formula & symmetry & method & electronic density of states at the Fermi level N(EF) [per eV per atom] \\
\hline
Zr2CoCu & Fm-3m & DFT-r2SCAN & 0.64 \\
Ag2Au & Cmcm & DFT-r2SCAN & 0.27 \\
Sc2Fe12P7 & Pm & DFT-r2SCAN & 0.47 \\
BaZn2Ga3 & P6/mmm & DFT-r2SCAN & 0.36 \\